Calculated properties

InGaZnO₄ (amorphous, low density, 5.53 g/cm³), O atom (bonded to 3 In and 1 Zn at 2.07 to 2.32 Å), defect-free, quenched sample 1; HSE06 on r2SCAN geometries (remark: such values missed their lab check; a learned potential made the glass); ¹⁷O QCC (C_Q): 3.13 MHz